Calculations on the (010) surface of Al5PAs3Sb (Imm2) (6.1 Å film) with MACE-MPA-0 (machine-learned potential) (remark: doubtful: the cell's symmetry or starting geometry may have kept it from a lower structure) yield a surface energy γ of 0.6 J m-2.
With SevenNet-0 (machine-learned potential), we obtain for an orthorhombic Mo2CSi(100) slab (Pmn21) (4.5 Å thin film) a surface energy γ of 2.4 J m-2.
Calculations on the (010) facet of orthorhombic NiSi (nickel monosilicide) (Pmmn) (11.4 Å thin film) with vdW-DF2 (remark: doubtful: it includes the strain energy of another functional's geometry) yield a surface energy γ of 1.0 J m-2.
Calculations on a L10 PdPt(110) slab (P4/mmm) (17.5 Å thin film) with rev-vdW-DF2 (remark: doubtful: it includes the strain energy of another functional's geometry) yield a surface energy γ of 2.1 J m-2.